ilmenite-type MnNiO3, +1.5% uniaxial strain parallel to [1-100]; DFT-r2SCAN (remark: not the ground state); total magnetic moment per atom: 1.00 μB per atom [measured: unstrained MnNiO3 (ilmenite, R-3): saturation moment per atom 0.14 μB (approximate, per formula unit)]
Cs2PdF6 (space group Fm-3m); DFT-r2SCAN; softest optical mode frequency at q = 0 (negative if unstable): 64.83 1/cm
GaAl2P3 (space group I-4m2), -2% isotropic strain within the (100) plane; PBE0@PBE; calculated VBM–CBM gap: 2.61 eV
CoPt2NiAl4 (space group Pm); SevenNet-l3i5 (machine-learned potential); cell volume per atom: 13.5 Å3/atom